First-principles data

Task: estimate the PBEsol ΔSCF on r2SCAN+rVV10 geometries result for an O atom (in H2IO3Si; bonded to O and Si) of the adsorbed product of the step O-SiH2I* + O3 → O-SiHI(OOOH)* (earlier: SiH2I2 binds at O-H and loses I as HI) on α-cristobalite SiO2(101) with 4.9 single silanols per nm² (coverage 0.61 per nm²) (remark: its lab check passed, but had no case like this; the product may have lower forms).
Answer: core-level O 1s binding energy (from the vacuum level of the adsorbate-free surface, calibrated to one measured line) 538.95 eV and core-level O 1s binding-energy shift (relative to the substrate's own line) 1.00 eV

Task: estimate the TASK result for a Ga vacancy near the HfO2/GaAs(110) interface (GaAs side of interface 2, 5.0 Å in, lower GaAs (110) face against HfO2, 4 As first neighbours) (remark: one site in one model; one charge is only metastable; the defect moves or rebonds away from this site; a broken-symmetry spin state; the same calculation in HSE06 missed its lab check).
Answer: transition level above valence band of GaAs (0/-1) -0.16 eV

Task: estimate the r2SCAN+rVV10 result for (0001)-oriented wurtzite-type Al0.86B0.14N between Mo-terminated MoN(0001) electrodes at zero bias (8 cation planes thick, ordered alloy with zigzag chains of the rarer cation, NiAs-type MoN strained to fit the film, single domain, planes counted from the interface that the polarization points away from) (remark: not checked against measurements; the electrode is strained by up to 6.4%; an interface reacted).
Answer: density of states at the Fermi level in cation plane 7 0.0037 per eV per cation and density of states at the Fermi level in cation plane 8 0.027 per eV per cation

Q: What does LDA give for Mg-doped wurtzite ZnS with Mg on 8.33% of cation sites (stress-free, single Zn44Mg4S48 special quasirandom structure, collective polarization reversal through the hexagonal-BN-like intermediate) (remark: the same calculation in r2SCAN+rVV10 missed its lab check; real films switch at far lower fields)?
A: The intrinsic coercive field from the path's steepest slope (forward) is 39.5 MV/cm and the intrinsic coercive field from the path's steepest slope (backward) is 39.8 MV/cm.